{"formula": "PdCs2F3I", "sg": "Amm2, no. 38", "xc": "PET-MAD-S 1.6 (machine-learned potential)", "cell volume per atom [A^3/atom]": 26.4}
{"formula": "ordered La2GeS0.5Se0.5", "sg": "Cmmm, no. 65", "xc": "MACE-MPA-0 (machine-learned potential)", "energy per atom referenced to the P2/m atomic arrangement [meV/atom]": -37.41}
{"formula": "Au5Mo", "sg": "P2/m, no. 10", "case": "-0.8% biaxial strain in the (001) plane", "xc": "PBEsol", "density of states N(E) averaged over approximately EF ± 0.4 eV [states/eV per atom]": 0.834, "maximum atom-resolved spin moment [μ_B]": 1.219, "strain energy per atom [meV/atom]": 0.745, "direction-averaged in-plane stress σip (positive for tension) [GPa]": -0.651}
{"formula": "Sn2TiWSe8", "sg": "C2/m, no. 12", "xc": "OFR2", "remark": "doubtful: it includes the strain energy of another functional's geometry", "ΔEf [eV/atom]": -0.53}
{"formula": "ordered SnS0.2Se0.6Te0.2", "sg": "I4mm, no. 107", "xc": "HSE06", "calculated minimum direct band gap [eV]": 0.393}
{"formula": "CAl4I6O", "sg": "R3m, no. 160", "xc": "SevenNet-0+D3(BJ) (machine-learned potential)", "remark": "without LO-TO splitting", "highest-frequency Γ mode without LO–TO splitting [1/cm]": 2075}
{"formula": "Na2SeS", "sg": "P63mc", "case": "+1.6% biaxial strain in the (10-10) plane, other dimensions held", "xc": "HSE06", "calculated Eg [eV]": 1.83}
{"formula": "InNi3", "sg": "P6_3/mmc, no. 194", "xc": "PET-OMat-S (machine-learned potential)", "cell volume per atom [A^3/atom]": 13.0}